Simulation summary

a-Sn0.71Si0.29O2 / r2SCAN+rVV10 (remark: a learned potential made the glass) / density: 5.213 g/cm³ / Young's modulus: 95.8 GPa / mean coordination of the cations: 5.19 / mean bond length: 1.960 Å / formation energy: -2.04 eV/atom
amorphous Si68H20N12 at 2.154 g/cm³ / r2SCAN meta-GGA (remark: a learned potential made the glass) / static dielectric constant: 11.5
amorphous zirconium aluminum oxynitride (Al/(Zr+Al) = 0.47, N/(N+O) = 0.1) / r2SCAN+rVV10 (remark: a learned potential made the glass) / density: 4.627 g/cm³ / Young's modulus: 156 GPa / mean coordination of the cations: 5.52 / mean bond length: 2.015 Å / formation energy: -3.25 eV/atom
a-Ba0.4Al0.35Si0.25O1.43 / r2SCAN+rVV10 (remark: a learned potential made the glass) / density: 3.972 g/cm³ / Young's modulus: 56.2 GPa / mean coordination of the cations: 5.30 / mean bond length: 2.302 Å / formation energy: -3.21 eV/atom